First-principles data

HSE06 on r2SCAN geometries predicts that an O atom (bonded to 1 In and 2 Ga at 1.88 to 2.23 Å) in low-density amorphous structure of InGaZnO4 at 5.24 grams per cubic centimetre (sample 1, generated by quenching, no defect introduced) (remark: such values missed their lab check; a learned potential made the glass) has a ¹⁷O C_Q of 4.84 MHz.